Task: estimate the HSE06 result for YGeTaO6 (P312, trigonal) (-3% biaxial strain parallel to (0001)).
Answer: calculated smallest direct gap 5.607 eV and median energy of the optical transitions 11.19 eV

Q: What does PBEsol give for RbAuC2 (P4/mmm, tetragonal)?
A: The bulk modulus is 36 GPa.

Task: estimate the r²SCAN result for Pb2OPo (P4/nmm, tetragonal).
Answer: volume 28.1 Å³/atom

Task: estimate the HLE16 result for delafossite AgAlO2 (R-3m, rhombohedral) (uniaxial strain ε = -1.5% along [11-20]).
Answer: median energy of the optical transitions 6.609 eV